Simulation summary

At the GAM level, the (010) surface of RbAu2AsS4 (I222) (11.8 Å film) shows a CBM depth below vacuum of 3.9 eV. According to DFT-r2SCAN, the (100) surface of Na3AuO2 (P42/mnm) (9.7 Å film) has a CBM depth below vacuum of 1.9 eV. At the DFT-HSE06 level, a sheet of CrSCl (P3m1) (3 layers) (remark: doubtful) shows a CBM depth below vacuum of 6.2 eV. At the DFT-PBEsol level, the (100) surface of KCdAs (P4/nmm) (4.5 Å film) shows a CBM depth below vacuum of 2.1 eV. At the DFT-r2SCAN level, MgZn₂Se₂Te(010) surface (Cm) (8.3 Å thick) shows a CBM depth below vacuum of 3.3 eV. At the HSE03 level, MgCd₂SSe₂(100) surface (Cmc2₁) (6.3 Å thick) shows a CBM depth below vacuum of 3.7 eV. At the MS1 level, TlTaF₆(112̄0) surface (R3̄m) (7.8 Å thick) shows a CBM depth below vacuum of 3.5 eV. At the WC level, the (11-20) surface of BeZnS2 (Cm) (3.6 Å film) shows a CBM depth below vacuum of 2.6 eV. According to DFT-PBEsol, the P_As defect in a sheet of GeAsSe (1/12 substitution) has a CBM depth below vacuum of 4.2 eV. According to DFT-r2SCAN, the (010) surface of BaCF (C2/m) (10.8 Å film) (remark: doubtful: the cell isn't fully relaxed) has a CBM depth below vacuum of 0.9 eV. At the DFT-PBEsol level, Cd₂STe(100) surface (Pmn2₁) (8.7 Å thick) shows a CBM depth below vacuum of 4.1 eV. According to HSE12s+SOC, a (100) surface slab of TiGeO₄ (~9 Å thick, indexed on the ordered crystal's axes, outermost Ti replaced by Hf) has a CBM depth below vacuum of 3.3 eV. According to mBEEF, a (112̄0) surface slab of MgCu₂Se₂ (roughly 8 angstroms thick, using the ordered phase's crystallographic axes) has a CBM depth below vacuum of 4.0 eV. At the DFT-PBEsol level, the (010) surface of ZnWO4 (P21/c) (11.7 Å film) shows a CBM depth below vacuum of 5.2 eV. At the TM level, KNaPH(112̄0) surface (P3m1) (7.4 Å thick) shows a CBM depth below vacuum of 2.2 eV. At the DFT-r2SCAN level, MgCdZn₂Te₄(112̄0) surface (P3m1) (6.6 Å thick) shows a CBM depth below vacuum of 3.3 eV.